We ran PBEsol on r2SCAN+rVV10 geometries on an MFM capacitor at V = 0 (film: Pca21 Hf$_{0.5}$Zr$_{0.5}$O$_{2}$ (001), both electrodes: TiN (111) with Ti termination) (abrupt-interface monodomain model, ordered alloy 8 cation planes thick, TiN (rock salt) epitaxially strained to the film, P vs. cubic fluorite, added H coverage of 1/2 per outermost cation at the upper interface, P toward the upper interface) (remark: not checked against measurements) and found that its out-of-plane internal field E$_{int}$ in the film (positive if parallel to the polarization) is 2.5 MV/cm.
When a wurtzite Al$_{0.67}$Sc$_{0.33}$N(0001) thin-film capacitor with its top and bottom Pt(111) electrodes shorted together (8-cation-plane film, zigzag-chain ordered alloy, fcc Pt electrodes strained in-plane to match the film, sharp interfaces, single domain, Nb monolayer in place of the interfacial Pt plane of the top electrode, P directed toward the top interface) is calculated with TASK on r2SCAN+rVV10 geometries (remark: not checked against measurements; an electrode reconstructed), the out-of-plane internal field E$_{int}$ in the film (positive if parallel to the polarization) is -1.5 MV/cm.
When a short-circuited CoSi$_{2}$(001)/Hf$_{0.5}$Zr$_{0.5}$O$_{2}$(001)/CoSi$_{2}$(001) capacitor with a ferroelectric Pca2_1 film and Si-terminated electrodes (8 cation planes thick, ordered alloy, fluorite-type CoSi2 strained to fit the film, abrupt single-domain model, polarization counted from cubic fluorite, with 1/2 O added for each outermost cation at its top interface, polarized away from the top interface) is calculated with r2SCAN+rVV10 (remark: not checked against measurements; the electrode is strained by up to 5.1%), the out-of-plane internal field E$_{int}$ in the film (positive if parallel to the polarization) is -4.9 MV/cm.
We ran RPBE on r2SCAN+rVV10 geometries on a shorted capacitor of polar (Pca21) Hf0.5Zr0.5O2 (001) between Mo(110) electrodes (8 cation planes thick, ordered alloy, bcc Mo strained to fit the film, abrupt single-domain model, polarization counted from cubic fluorite, with 1/2 N added for each outermost cation at its top interface, polarized away from the top interface) (remark: not checked against measurements) and found that its out-of-plane internal field E$_{int}$ in the film (positive if parallel to the polarization) is 0.9 MV/cm.